Calculated properties

Within DFT-PBEsol, NbMoN2 (space group Pmm2) is found to have an atomic volume of 10.3 Å^3/atom.
Within rev-vdW-DF2, Ge2BiGaTe5 (space group P3m1) is found to have an atomic volume of 29.0 Å^3/atom.